DFT results

Compound, Symmetry, Case, Theory, Remark, Result
SiCl4 adsorbed on Si-terminated PtSi(011) (axes b < a < c) precovered with 3.8 CH3 per nm², -, in-plane cell area 1.58 nm², rev-vdW-DF2, this method missed its lab check on clean surfaces, energy of adsorption (negative = exothermic) -0.43 eV; shift in adsorption energy vs. the clean surface (positive if weaker) -0.05 eV
bond-switching model of amorphous SiO₂ at normal density, -, "reaction Si-O + HBr → Si-Br + H-O of one molecule with one Si-O bond, scission of one 1.63 Å bond chosen for its low-energy product, with 4 O around the attacked silicon and 2 Si subtending 133° at the leaving oxygen", r²SCAN+rVV10, this method missed its lab check on reaction energies; the glass is a bond-switching model, product-state energy with the free molecule plus empty glass as the zero of energy (negative = more stable) -0.12 eV
amorphous Al2O3 on amorphous In3GaZn2O8, -, O atom (bonded to 1 Zn at 1.95 Å and 2 In at 2.07 Å; 5.7 Å from the defect's centre; 6.8 Å into the amorphous In3GaZn2O8 from the interface) at an O vacancy (charge 0; 6.8 Å into the amorphous In3GaZn2O8 from the interface) in a stack, PBEsol ΔSCF on HSE06 geometries, atoms' shifts narrowly missed their lab check; one small model of the interface; includes a wider rearrangement of the stack; atoms move off their sites, O 1s core-level shift relative to the same atom in the defect-free structure -0.19 eV; initial-state O 1s binding energy shift relative to the same atom in the defect-free structure -0.03 eV; final-state component of the O 1s CLS vs. the same atom in the defect-free cell -0.16 eV
"TiO₂:Y,P (rutile, 1 Y_Ti + 1 P_Ti in 16 f.u.)", -, "most stable arrangement identified, P1 cell fully relaxed at 0 GPa", r²SCAN+rVV10, not checked against measurements; the rutile cell can't hold a distortion that may lower it, O contribution to the valence band maximum 0.97; Ti weight at the conduction band minimum (CBM) 0.94; O weight at the conduction band minimum (CBM) 0.06
gaseous Mo(NHSi(NH2)3)(N(CH3)2)3, -, -, PBE0-D3(BJ)//ωB97X-D3(BJ), a ground state's spin is unsure, spin-state energy of the triplet with respect to the singlet 1.4 kJ/mol
w-aluminium nitride, -, "silicon-magnesium pair (Si(Al)–Mg(Al)), charge +1, spin 1/2, about C1 symmetry, nucleus: Al with 4 N at 1.86 to 1.91 Å, 1.9 Å from the atom with the most spin", HSE06, the isotropic part lacks core polarization, isotropic ²⁷Al HFCC -27.8 MHz; b(²⁷Al) = (A_∥ − A_iso)/2 1.26 MHz
amorphous-phase GeSe₂, -, "one CH4 molecule, diffusion bottleneck in a single cell, its center 2.5 Å from the closest atom of the guest-free glass, closest contact d(H–Se) = 2.51 Å", r²SCAN+rVV10, a learned potential made the glass, length of the activated jump 5.4 Å; largest net atomic displacement in the glass network on barrier crossing 1.0 Å; single-hop migration barrier from the shallower site (coarser settings) 0.50 eV; ΔE‡ for that one hop from the deeper to the shallower site (coarser settings) 1.16 eV
the reaction N2O* → NO* + N* on Ir(111) precovered with 7.8 CO per nm², -, 1.03 nm² cell, harmonic transition-state theory on r²SCAN+rVV10//rev-vdW-DF2, "the same calculation in rev-vdW-DF2 missed its lab check on clean surfaces' barriers; the barrier may be too high, as the path starts above the reactants' lowest state; the layer rearranges into a higher form than its reference, and a lower one may exist", "log10 k_b (s⁻¹ per site, unit coverages) at 300 °C -0.7; log10(reaction probability per collision from the gas) at 300 °C, site blocking by the layer ignored -5.5"
reaction AlH2(Cp)* → AlH(Cp)* + H* on Al/Cu-terminated η2-CuAl(001) (axes b < c < a), -, -, RPBE//rev-vdW-DF2, no saddle was found on the path; the top lies below the separated reactants or products, "E_a along the proposed path (from the adsorbed reactant) 0.20 eV; highest energy on the proposed pathway, relative to the vapor-phase reactant -1.10 eV"
titanium disilicide (TiSi₂), #70, "sulfur interstitial defect, another low-energy configuration, substitutional S on the Si sublattice with the ejected Si left off-lattice, S with 5 Ti and 6 Si neighbors and 0.04 Å from the closest Si site of the perfect crystal", r²SCAN, "rough, from a coarse k-mesh", Ω_rel 17.0 Å^3
gadolinium-doped tetragonal HfO₂ (space group P42/nmc) with Gd on 6.25% of its cation sites and compensating vacancies on 1.56% of its O sites, -, "film constrained in plane to the (111) net of the polar phase, biaxially strained by +1%, own lowest-energy orientation, alloy modeled by one Hf₃₀Gd₂O₆₃ SQS", r²SCAN+rVV10, "this method missed its lab check; the tetragonal cell is distorted, and is tetragonal only on average", "energy difference from the polar Pca2_1 film, E − E_film(Pca2_1) 28.4 meV per formula unit"
gaseous As(SMe)3⁺, -, "doublet, cation of: tris(methanethiolato)arsine", ωB97X-D3(BJ), -, zero-point vibrational energy (ZPVE) 3.242 eV